DFT results

| Crystal | Space group | Functional | Largest lasting magnetic moment of any d shell in the paramagnetic regime [μB] | max. instantaneous d moment [μB] | Quasiparticle mass enhancement factor m*/m<sub>b</sub> |
|---|---|---|---|---|---|
| In<sub>5</sub>PdY<sub>3</sub> | #189 | PBEsol+DMFT | 0.010 | 0.737 | 1.001 |
| AlCo<sub>4</sub>Cu<sub>3</sub> | #8 | PBEsol+DMFT | 0.756 | 1.590 | 2.006 |